Simulation summary

When Iᵢ migration in titanium disilicide in Cmcm, orthorhombic (at rest I takes a site of Si and pushes that atom out, at the highest saddle for diffusion in three dimensions, I next to 2 Ti and 5 Si, host Si displaced off the lattice sites) is calculated with r2SCAN, the shortest I-Ti interatomic distance is 2.40 Å, the shortest I-Si interatomic distance is 2.44 Å, the off-centre distance of iodine from the closest ideal silicon site (vacated) is 1.56 Å and the jump length of I is 2.45 Å.